{"formula": "α-cristobalite SiO2(101) with a single-silanol density of 4.9 nm⁻²", "case": "band of the O-H stretch of weakly hydrogen-bonded OH bonded to Si (the lower in wavenumber of 2 such; one mode per cell) at the reacting site after the step O-Ru(C5H5)* + H2O + H2O → O-Ru(OH)* + CpH + H2O (earlier: RuCp2 binds at O-H and loses Cp as CpH), 1.6 nm² cell", "xc": "rev-vdW-DF2", "remark": "such values missed their lab check in r2SCAN+rVV10; the product may have lower forms", "ω_harm [cm⁻¹]": 3552}